First-principles data

Q: What does HISS give for near-interface C_O plus H in an a-Al2O3/a-InGaZnO4 stack (within non-crystalline InGaZnO4, 6.9 Å from interface no. 1) (remark: one site in one model; shallow levels aren't counted; the passivant doesn't stay bonded at the defect; includes a wider rearrangement of the stack; its depth differs with its charge)?
A: The most stable charge state over the full E_F range of the a-InGaZnO4 bandgap is 7 e.